{"formula": "NiAl", "sg": "Pm-3m, cubic", "case": "free-standing 2.23 nm thick (110) film, number of atomic layers: 11, T: 300 K, transport axis: [001]", "xc": "r²SCAN", "remark": "not checked against measurements", "Sharvin conductance per unit width with E_F shifted by -0.2 eV [G₀/nm]": 26.6, "Sharvin conductance per unit width with E_F shifted by -0.1 eV [G₀/nm]": 26.7, "Sharvin conductance per unit width with E_F shifted by +0.1 eV [G₀/nm]": 27.2, "Sharvin conductance per unit width with E_F shifted by +0.2 eV [G₀/nm]": 26.0}
{"formula": "Ir", "sg": "Fm-3m, cubic", "case": "free-standing 0.39 nm thick (100) film, number of atomic layers: 2, T: 300 K, transport axis: [001]", "xc": "RPBE on rescaled r2SCAN geometries", "remark": "not checked against measurements; the relaxation wasn't fully converged; functionals differ widely on its moments", "conductance per unit width in the ballistic limit [G₀/nm]": 11.3, "ballistic conductance per unit cross-sectional area [×10¹⁵ S/m²]": 2.24, "specific ballistic conductance (G/A) divided by its bulk value": 1.12, "conductivity relative to bulk at the same constant relaxation time": 0.725, "ratio of majority-spin to total ballistic conductance [%]": 45}
{"formula": "CoSi2", "sg": "Fm-3m, cubic", "case": "free-standing 1.23 nm thick (111) film, 12-atomic-layer slab, both surfaces Si-terminated, unrelaxed spacing of 0.77 Å to the subsurface Co layer, ordered F adlayer (8.2 atoms/nm²) on the top surface, T = 300 K, transport along [1-21]", "xc": "RPBE on rescaled r2SCAN geometries", "remark": "not checked against measurements", "conductance per unit width in the ballistic limit [G₀/nm]": 10.9, "ballistic conductance per unit cross-sectional area [×10¹⁵ S/m²]": 0.678, "specific ballistic conductance (G/A) divided by its bulk value": 0.849, "conductivity relative to bulk at the same constant relaxation time": 0.690, "ballistic conductance normalised by that of the bare film for the same transport direction": 0.815}